First-principles data

DD-RSH-CAM run on RbSbS2 [P-1], P substituting for S (site 3 of 4), 1 in 16 finished: calculated electronic gap between occupied and empty levels = 1.670 eV, total magnetic moment per cell = 1 μB, maximum site-projected spin moment = 0.463 μB